| compound | system | functional | remark | ⁶⁷Zn quadrupolar coupling constant C_Q [MHz] |
|---|---|---|---|---|
| underdense amorphous InGaZnO$_{4}$ of density 4.75 g/cm³ | Zn atom (bonded to 4 O; 3.36 Å from the defect) at an O vacancy holding one H (charge +1; as H on metal; the missing O was bonded to 1 In and 3 Zn; nearest metals Zn at 1.9 Å, In at 1.9 Å, Zn at 2.0 Å, Zn at 3.1 Å and Zn at 3.2 Å) | HSE06 on r2SCAN geometries | such values missed their lab check; a learned potential made the glass | -23.6 |